Cd4S3Te (Pm, monoclinic), S_Te^0, 32-atom cell, from the pure elements | r2SCAN+rVV10 (remark: doubtful: it includes the strain energy of another functional's geometry) | formation energy: -0.75 eV
Sc2NiAl (Pmm2, orthorhombic), v_Sc^0 (14-fold site), 32-atom cell, from the pure elements | DFT-PBEsol | formation energy: 2.26 eV
CdZnO2 (R3m, rhombohedral), v_Zn^0 (site 2 of 2), 32-atom cell, from the pure elements | PET-OMat-S (machine-learned potential) | formation energy: 5.14 eV
Mg3Ru (I4/mmm, tetragonal), v_Ru^0, 32-atom cell, Ru-rich | DFT (LDA) (remark: doubtful: it includes the strain energy of another functional's geometry) | formation energy: 0.08 eV
Mg14NiSn (Amm2), neutral Mg vacancy (site 2 of 7), 32-atom cell, from the pure elements | PET-OMat-S (machine-learned potential) | formation energy: 0.79 eV
Ir2Rh9Co (P4/mmm, tetragonal), B_i^0, 48-atom cell, from the pure elements | DFT-PBEsol (remark: not the ground state) | formation energy: -0.13 eV
La2RuIrP2O2 (P-4m2, tetragonal), v_O^0 (site 2 of 2), 32-atom cell, from the pure elements | MACE-MPA-0 (machine-learned potential) | formation energy: 4.87 eV
Rb2LiRhH6 (P-3m1), neutral Rh vacancy, 60-atom cell, from the pure elements | r2SCAN+rVV10 | formation energy: 9.46 eV
LiLuPdGe (F-43m), neutral Pd vacancy, 32-atom cell, from the pure elements | PBEsol+SOC (remark: doubtful: it includes the strain energy of another functional's geometry) | formation energy: 2.07 eV
Sr3Ag2 (R-3), neutral Ag vacancy, 30-atom cell, Ag-rich | hybrid DFT (HSE06) (remark: doubtful: it includes the strain energy of another functional's geometry) | formation energy: 0.71 eV
Y2Ni4ZnAs3 (P-4m2, tetragonal), v_Ni^0 (site 3 of 3), 30-atom cell, from the pure elements | DFT (r2SCAN) | formation energy: 0.51 eV
Rb3CrH6 (Fm-3m, cubic), v_Cr^0, 40-atom cell, from the pure elements | DFT (LDA) (remark: doubtful: it includes the strain energy of another functional's geometry) | formation energy: 1.81 eV
Ca3CrN3 (Cmcm, orthorhombic), v_Cr^0, 28-atom cell, from the pure elements | MACE-MPA-0 (machine-learned potential) | formation energy: 3.58 eV
Ca2Ga5Al3 (P-4m2, tetragonal), Al_Ga^0 (site 3 of 4), 30-atom cell, from the pure elements | DFT-PBEsol | formation energy: 0.16 eV
InGa6AlN8 (P3m1), neutral N vacancy (site 7 of 8), 48-atom cell, from the pure elements | hybrid DFT (HSE06) (remark: doubtful: it includes the strain energy of another functional's geometry) | formation energy: 4.26 eV
Ca2Pd4Ga3Sb (P-4m2), neutral Ca vacancy, 30-atom cell, from the pure elements | DFT-PBEsol | formation energy: 3.27 eV